Bi1 F2 N2 V1 [Cmmm], (010) surface, 7.5 Å film | DFT (PBE) | density of electronic states g(E) within roughly 0.2 eV on either side of the Fermi level: 0.463 states/eV per atom | maximum spin magnetic moment on a single atom: 0.518 Bohr magnetons